Calculated properties

indium(I) selenide (In2Se) [P63/mmc, No. 194], (0001) slab, 16.9 Å thick
functional: LDA
work function: 3.7 eV

Al4Co5Cr [P4/mmm, No. 123]
functional: PBEsol+DMFT
highest long-lived on-site d-electron moment in the paramagnetic (PM) phase: 1.779 μB
maximum equal-time d-shell moment: 2.586 μB

Pt3TiTa4 [Cmmm, No. 65]
functional: vdW-DF3-opt2
remark: doubtful: it includes the strain energy of another functional's geometry
E_form: -0.5 eV atom⁻¹

AlAu2Ca2 [C2/c, No. 15]
functional: r2SCAN
atomic volume: 23 A^3/atom

HfTi2C [Cmmm]
functional: PET-MAD-S 1.6 (machine-learned potential)
lowest optical phonon frequency at Γ (imaginary shown as negative): 147.1 cm^-1

USeO5 [P21/m, No. 11], 2D slab, 1 layer thick
functional: HSE06+D3(BJ)
theoretical Eg^dir: 4.437 eV

Ir3Fe [P4/mmm, No. 123], Pd atom occupying a Fe lattice site, on 1 of 8 sublattice sites
functional: OFR2
electronic density of states near the Fermi level (within about 0.4 eV): 1.037 states/eV per atom
DOS spin polarization near EF: 4.69 %
largest on-site spin moment: 2.702 μB

V2ZrB2 [I4/mmm, No. 139], (100) slab, 5.1 Å thick
functional: PET-OMat-S (machine-learned potential)
surface energy: 2.9 J/m^2